Calculated properties

| crystal | symmetry | method | remark | energy of mixing from InAsS3Se and InSbS3Se in the P1 structure [meV/atom] |
|---|---|---|---|---|
| In2SbAsS6Se2 | P1 | PBEsol+D3(BJ) | doubtful: it includes the strain energy of another functional's geometry | 1.943 |